Formula	Symmetry	System	Theory	Remark	Result
trigonal AsGa4N3	P3m1	-	r2SCAN	-	unit-cell parameter a 3.360 Å; cell length c 11.28 Å; crystallographic density D_x 5.962 g cm⁻³; mean NN distance 2.007 Å; smallest first-neighbour distance of gallium 1.941 Å; maximum distance from Ga to its first-shell neighbors 2.024 Å
MgBe2ZnS4	P-42m	+1% biaxial strain in the (001) plane	HSE06	without LO-TO splitting	highest-frequency Γ mode without LO–TO splitting 557 cm-1
Al5As4Sb	R3m	-	PET-OMAD-S (machine-learned potential)	-	bulk elastic modulus 62 GPa
rhombohedral ordered Hg0.5Zn0.5S0.25Se0.75	R3m	-	PBEsol	-	formation energy -0.41 eV atom⁻¹
tetragonal PRbZn	P4/nmm	-	r²SCAN0	-	computed E_g^dir 1.866 eV
tetragonal CaCdF4	P4/mmm	-	LDA	-	average volume per atom 12.5 A^3/atom
rhombohedral CsInS2	R-3m	-	PBEsol	-	average volume per atom 26.2 A^3/atom
orthorhombic AgHS	Aem2	-	HSE06+D3(BJ)	doubtful: it relaxed to a cell whose proportions differ from the given one's by over 8%	computed band-gap energy 2.86 eV
trigonal BaBi2Ca2	P-3m1	-	r2SCAN	-	θ_D^el 175.1 K
hexagonal Ge2Hf3SiW3	P-62m	at the lattice parameters of Ti3W3Ge2Si	r2SCAN	without LO-TO splitting	highest-frequency Γ mode without LO–TO splitting 486 cm-1
tetragonal Au2FeSb	I4/mmm	-	HSE06	not the ground state	magnetic moment per atom 0.89 Bohr magnetons per atom
triclinic AgInSe2SnTe2	P1	-	MACE-MPA-0+D3(BJ) (machine-learned potential)	-	average volume per atom 30.4 A^3/atom